Compound & Space group & Case & Method & Surface energy [J/m²] \\
\hline
tetragonal ZrSiTe (zirconium silicon telluride) & P4/nmm, tetragonal & (001) surface plane & r²SCAN+rVV10 & 0.24 \\
monoclinic (N3S4)(NO3) & P2_1/c, monoclinic & (11-2) surface plane & r²SCAN+rVV10 & 0.20 \\